Calculated properties

r2SCAN run on Ni7PdGe8(02-1) slab (P-1), no spin finished: work function Φ = 4.87 eV
r2SCAN run on Ca3CdO4 (Pmmn) finished: G-modulus = 33 GPa, Young's modulus E = 88 GPa
the Bethe-Salpeter equation for an X-ray absorption spectrum (on r2SCAN's bands) run on rubidium hydrogen selenate (P2_12_12_1) (remark: at one of O's 4 sites) finished: BSE absorption cross-section at the first O K-edge peak = 3.28 Mb
Boltzmann equation in r2SCAN+rVV10, with Ag's mass set to 63.5 run on AgGa5Te8 (P-42m), temperature: 300, mass of: Ag, mass: 63.5 finished: share of κ_lat due to interband phonon tunnelling at 300 K (r2SCAN, Boltzmann equation, mass substitution on one element) = 2.99 %, four-phonon contribution to the total scattering rate of heat-carrying phonons at 300 K with one element's mass modified (BTE, r2SCAN) = 11.9 %, phonon MFP at 50% κ_L accumulation at 300 K from the r2SCAN BTE with the atomic mass of one element modified = 53.8 nm, r2SCAN phonon thermal conductivity in the a direction at 300 K from Boltzmann transport theory with one element's mass artificially altered = 4.07 W/m·K, r2SCAN lattice thermal conductivity κ_lat in the b direction at 300 K from the Boltzmann transport equation with one element's mass altered = 4.07 W/m·K, phonon thermal conductivity in the c direction at 300 K from the BTE with r2SCAN force constants and one element assigned a different mass = 1.59 W/m·K